V_C near the interface in SiO2/4H-SiC model 3, with SiO2 on both polar faces, interface 2: SiO2 on the (000-1) C-polar face of 4H-SiC, site 3.2 Å into the 4H-SiC, 4 Si neighbours by DFT (r2SCAN) (remark: one site in one model; a metastable level in HSE06; includes a wider rearrangement of the stack; the carrier is trapped on other atoms nearby; involves a charge that breaks a bond of the interface's own; the same calculation in HSE06 missed its lab check) -> trap energy ET − EV for the 0/-1 transition, with EV of 4H-SiC 2.29 eV